Si (space group Fd-3m), interstitial Cl at the perfect 60° dislocation, Burgers vector 1/2⟨110⟩, line along ⟨110⟩, glide plane (111), core structure: glide set, with a 5/7 ring and its core atoms paired along the line, one defect per 15.4 Å of line | HSE06 on r2SCAN geometries (remark: not checked against measurements) | stable q (core site, E_F − E_V = E_g/2): 1 e | most stable charge state in the bulk with the Fermi level at mid-gap: 1 e | (+1/0) transition level above the bulk valence band maximum for the defect in bulk material: 1.10 eV
AlN(112̄0) (clean surface), neutral As atom on N's site, 1.07 nm² surface cell | r2SCAN+rVV10 (remark: its k-points omit Γ, so the gap may be too wide) | slab HOMO level with As in the outermost atomic layer, relative to vacuum: -6.00 eV | LUMO level of the slab with As in atomic layer 1 (vacuum level = 0): -2.33 eV | E_HOMO of the slab with As in the second atomic layer, referenced to the vacuum level: -5.29 eV | lowest unoccupied level of the slab with As in the second atomic layer, relative to vacuum: -2.21 eV
an extra Sn atom in amorphous Si2N2O, charge 0, mean over cells | HSE06 on r2SCAN geometries (remark: not checked against measurements; a learned potential made the glass; the guest binds to a flaw of the glass in some cells; an electronic state is unsure) | diffusion barrier for 10 Å of travel starting at the global-minimum site: 4.40 eV
P-doped AlN (P63mc, 2.78% of N sites substituted, 1.3×10²¹ cm⁻³), periodic dopants in the neutral charge state, lattice vectors of the r2SCAN-relaxed undoped host, spin-orbit effects omitted | HSE06 on r2SCAN geometries (remark: not checked against measurements) | number of free charge carriers in the host bands per impurity atom: 0.00 | computed E_g (undoped host): 5.582 eV | computed doped-supercell band gap (filled to empty bands, sampled k-points): 4.737 eV
nitrided SiO₂ layer on (112̄0)-oriented 4H-SiC, Si atom (bonded to 4 C at 1.88 to 1.91 Å; 4.5 Å from the defect's centre; 6.8 Å into the 4H-SiC from the interface) at interstitial H (charge +1; 4.8 Å into the 4H-SiC from the interface) in a stack | r2SCAN ΔSCF on HSE06 geometries (remark: atoms' shifts narrowly missed their lab check; one small model of the interface; the frozen core made Si's shifts 12% too large in test molecules) | Si 2p chemical shift relative to the same atom in the absence of the defect: 0.38 eV
Co(tmeda)Cl2 adsorbed on Co/Si-terminated CoSi(100) precovered with 3.8 I per nm², 1.56 nm² cell, tmeda: tetramethylethylenediamine | RPBE//rev-vdW-DF2 (remark: the same calculation in rev-vdW-DF2 missed its lab check on clean surfaces; the search may have missed a lower arrangement of the layer) | binding energy to the surface (negative if bound): -0.03 eV
Ni(111) (clean surface), C atom (in C2H5Zn; bonded to 2 H, C and Zn) of the adsorbed product of the step ZnEt2 → ZnEt* + Et*, areal coverage of 1.20 per square nanometer | r2SCAN on r2SCAN+rVV10 geometries (remark: the product may have lower forms) | net Bader charge of the carbon atom in the ground state: -0.30 e | Bader charge of C with the core hole (hole charge included): -1.11 e | core-hole-induced increase in the adsorbate's Bader electron count (overestimates CT): 0.69
amorphous In-Ga-Zn oxide (In:Ga:Zn = 2:1:1), O atom (neighbours In at 2.12 Å (which has 5 O), In at 2.19 Å (6 O), In at 2.20 Å (6 O), In at 2.24 Å (6 O)), defect-free, quenched sample 8, 1 eV broadening, energy scale calibrated to ZnO's measured peak | r2SCAN with a full core hole (remark: such values missed their lab check; a learned potential made the glass) | X-ray absorption onset E_onset at the O K edge (0.25 Mb criterion): 531.99 eV | O K-edge XAS centroid (528–548 eV): 538.10 eV | O K-edge NEXAFS peak position (1st of 2): 533.5 eV | energy position of oxygen K-edge XANES peak 2 of 2: 537.5 eV
wurtzite GaN (space group P63mc), Pb on Ga's site, charge 0, spin 1/2, about C3v symmetry, nucleus: Ga with 4 N at 1.93 to 1.96 Å, 5.26 Å from the atom with the most spin, mean of 3 alike | HSE06 (remark: the isotropic part lacks core polarization) | smallest-magnitude principal value of the ⁶⁹Ga hyperfine tensor: -12.5 MHz | gallium-69 hyperfine parameter along the principal axis of second-strongest coupling: -17.6 MHz | gallium-69 hyperfine parameter along the principal axis of strongest coupling: -18.4 MHz
a-GaZnO (Ga:Zn = 2:1), O atom (bonded to 1 Ga and 2 Zn; 3.39 Å from the defect) at interstitial H (charge -1; as a hydroxyl; nearest metals Zn at 2.2 Å, Zn at 2.5 Å, Ga at 2.5 Å, Ga at 2.7 Å and Ga at 2.7 Å) | r²SCAN (remark: such values missed their lab check; a learned potential made the glass; the structure isn't a minimum in HSE06; metals trap two of the electrons; includes a lasting rearrangement of the glass) | C_Q (e²qQ/h) of ¹⁷O: 5.79 MHz | quadrupolar asymmetry: 0.77
the reactant complex of the gas-phase ligand exchange SiHCl(CH3)2 + Al(CH3)3 → SiH(CH3)3 + Al(CH3)2Cl, singlet | PW6B95-D3(BJ)//ωB97X-D3(BJ) (remark: not checked against measurements) | ΔH_298 with respect to the isolated reactants: -34.8 kJ mol⁻¹
unpassivated Ge(111)-2×2 surface with germanium adatoms, reaction GeH3Cl(g) → GeH3* + Cl* (dissociative adsorption; GeH3 goes to the Ge rest atom and Cl to the Ge adatom) at an adatom and the nearest rest atom (bare Ge and bare Ge), surface cell area 1.66 nm² | r2SCAN+rVV10 | d(Ge-Ge) of the new bond, product: 2.42 Å | formed Cl-Ge bond length in the final state (FS): 2.20 Å